First-principles data

hybrid DFT (HSE06) predicts that Cu on Zn's site next to N on O's site in wurtzite ZnO (P63mc) (charge 0, spin 1, about C1 symmetry, nucleus: Zn with 3 O at 1.96 Å and 1 N at 2.06 Å, 3.16 Å from the atom with the most spin) has a quadrupole coupling eQVzz/h of ⁶⁷Zn of 16.8 MHz, a field-gradient asymmetry η of 0.25, a net spin on the atom (in its Voronoi cell) of 0.059 electrons, a net s spin on the atom (in its PAW sphere) of 0.003 electrons, a net p spin on the atom (in its PAW sphere) of 0.027 electrons and a net d spin on the atom (in its PAW sphere) of 0.030 electrons.
r2SCAN on HSE06 geometries predicts that interstitial F next to interstitial F in InGaZnO4 (indium gallium zinc oxide) (#10) (Ga and Zn ordered in rows, charge -1, spin 1/2, about Cs symmetry, nucleus: Zn with 6 O at 2.00 to 2.29 Å, 2.24 Å from the atom with the most spin) (remark: this charge is never the stable one; the sign means little, as η is near 1) has a quadrupole coupling eQVzz/h of ⁶⁷Zn of -9.53 MHz.
DD-PBE0 on HSE06 geometries gives substitutional Ge next to substitutional Zn in Si (charge +1, spin 3/2, about C3v symmetry, nucleus: Zn with 3 Si at 2.44 to 2.45 Å and 1 Ge at 2.49 Å, part of the defect and with the most spin) (remark: the ground state is unsure; probably depends on the cell's size; sensitive to the k-mesh) a quadrupole coupling eQVzz/h of ⁶⁷Zn of 5.47 MHz and a net spin on the atom (in its Voronoi cell) of 0.293 electrons.
PBEsol on HSE06 geometries gives substitutional Zn on the In site in bixbyite In2O3 (charge 0, spin 1/2, on the In site with 6 O at a mean 2.19 Å, about C2 symmetry, nucleus: Zn with 6 O at 2.10 to 2.20 Å, part of the defect, 2.1 Å from the atom with the most spin) (remark: a lower, rearranged state exists) a quadrupole coupling eQVzz/h of ⁶⁷Zn of -3.31 MHz and a net spin on the atom (in its Voronoi cell) of 0.049 electrons.
DD-PBE0 on HSE06 geometries gives Zn on Si's site in beta-Si3N4 (P63/m) (charge -1, spin 1/2, about Cs symmetry, nucleus: Zn with 4 N at 1.91 to 1.99 Å, part of the defect, 1.99 Å from the atom with the most spin) a quadrupole coupling eQVzz/h of ⁶⁷Zn of 16.1 MHz and a net spin on the atom (in its Voronoi cell) of 0.008 electrons.